Computed values

| Crystal | Symmetry | Theory | Result |
|---|---|---|---|
| Tl2CoNp3O12 | P-1 | r²SCAN+U | spontaneous magnetization 0.22 T |
| Re5Ce12C15 | P-62m | r2SCAN | spontaneous magnetization 0.22 T; degree of spin polarisation at the Fermi energy 70 % |
| Mn5O9F | P1 | r²SCAN+U+rVV10 | spontaneous magnetization 1.16 T |
| ZrMn2CaO6 | R3 | r²SCAN+U | spontaneous magnetization 0.80 T |
| La2Y2Si2O | I4/mmm | r2SCAN | spontaneous magnetization 0.10 T; degree of spin polarisation at the Fermi energy 42 % |
| NpCsGeI6 | C2 | r²SCAN+rVV10 | spontaneous magnetization 0.11 T |
| AlPtFe2 | F-43m | r2SCAN | spontaneous magnetization 1.19 T; degree of spin polarisation at the Fermi energy -27 % |
| CuCr2O6 | P-1 | r²SCAN+U | spontaneous magnetization 0.11 T |